Within r²SCAN+rVV10, MgGa2Te4 in I-4 is found to have an n-type DOS effective mass of 0.48 mₑ, a CB effective density of states at 300 K of 8.4e+18 cm⁻³, a ΔE to next CB of 0.01 eV, a hole mass of 0.82 mₑ, a m$_h$* (DOS) of 2.7 mₑ and a N$_v$ at 300 K of 1.1e+20 cm⁻³.
Within r²SCAN+rVV10, C26H20N4O18Tb2 in P-1 is found to have a C$_{24}$ of 6.2 GPa, a C$_{25}$ of 0.1 GPa, a C$_{26}$ of -10.5 GPa, a C$_{34}$ of 1.2 GPa, a C$_{35}$ of -5.6 GPa and a C$_{36}$ of -1.1 GPa.
Zr$_5$Sb$_3$P in P6$_3$/mcm, hexagonal was studied in DFT-r2SCAN, where its theoretical SOC-corrected band gap equals 0.00 eV.
B2 TbZn was studied in DFT-r2SCAN (remark: metallic, and in good metals electrons carry most of the heat), where its K/G equals 1.97, its speed of sound (longitudinal) equals 3.61 km s⁻¹, its transverse acoustic velocity equals 1.98 km s⁻¹, its average sound velocity equals 2.21 km s⁻¹, its θ$_{Debye}$ equals 233 K and its κ$_{min}$ equals 0.53 W m⁻¹ K⁻¹.